DFT results

Q: What does r²SCAN give for Sc₄RhCu₂Ag (space group R3̄m, rhombohedral)?
A: The resistivity times mean free path along worst axis is 11.4 ×10⁻¹⁶ Ω m².

Q: What does r²SCAN give for AgCuGeF6 (space group P-31c)?
A: The interband ε2 (0.5 eV) is 0.36, the interband ε2 (0.75 eV) is 0.49, the interband ε2 (1 eV) is 0.45, the interband ε2 (1.25 eV) is 0.38, the interband ε2 (1.5 eV) is 0.32 and the interband ε2 (2 eV) is 0.25.

Q: What does r2SCAN+rVV10 give for MgGaAlTe₂Se₂ (space group C2, monoclinic)?
A: The elastic constant (C44) is 29.7 GPa, the elastic constant (C55) is 15.2 GPa, the elastic constant (C66) is 27.9 GPa, the elastic constant (C15) is -1.9 GPa, the elastic constant (C25) is -0.5 GPa and the elastic constant (C35) is 1.3 GPa.

Q: What does r²SCAN give for W₂CuP₃ (space group C2/m, monoclinic)?
A: The volume is 14.4 Å³ per atom.

Task: estimate the r²SCAN result for Sc₂Ir₂Ga₃ (space group C2/m, monoclinic).
Answer: elastic constant (C46) 0.6 GPa

Q: What does r²SCAN give for EuB6 (space group Pm-3m)?
A: The mean Bader basin volume (Eu) is 17.8 Å³ and the mean Bader basin volume (B) is 9.0 Å³.

Q: What does r2SCAN+rVV10 shifted to the HSE06 gap give for SrZn₂Br₆ (space group C2/c, monoclinic)?
A: The refractive index at long wavelengths is 1.82, the electronic permittivity is 3.30, the refractive index at 589 nm is 1.86, the birefringence at long wavelengths is 0.029, the birefringence at 589 nm is 0.032 and the Abbe number is 31.

Q: What does r²SCAN give for Y2Pd2In (space group Cmmm)?
A: The states at the Fermi level per eV per atom of its element (Y 4d) is 0.59, the states at the Fermi level per eV per atom of its element (Pd 4d) is 0.11, the states at the Fermi level per eV per atom of its element (In 5s) is 0.024 and the states at the Fermi level per eV per atom of its element (In 5p) is 0.47.

Task: estimate the r2SCAN+rVV10 result for Fr2HF (space group I41/amd).
Answer: energy above hull 3 meV/atom, density 6.43 g/cm³ and formation energy with spin-orbit coupling -1.529 eV/atom

Q: What does HSE give for C₉H₁₄Br₅Cu₂N (space group P1̄, triclinic)?
A: The sizes of the largest moments within atomic spheres (Cu) is 0.56 μB and the sizes of the largest moments within atomic spheres (Br) is 0.16 μB.

Task: estimate the r²SCAN result for Sr₄Ga(CN₂)N₃ (space group P2₁/c, monoclinic).
Answer: electron mass (at 3° from the normal to the bc plane) 0.51 m_e, electron mass (at 3° from c) 0.61 m_e and electron mass (along b) 1.1 m_e

Q: What does r2SCAN+rVV10 give for TlNdP₂S₇ (space group P2₁/c, monoclinic)?
A: The electrons per atom (filled shells, Tl 6s) is 2.0, the band centre from the valence band top (filled shells, Tl 6s) is -3.66 eV, the electrons per atom (filled shells, Tl 6p) is 0.8, the electrons per atom (filled shells, Nd 5d) is 1.8, the electrons per atom (filled shells, P 3p) is 2.8 and the electrons per atom (filled shells, S 3p) is 4.5.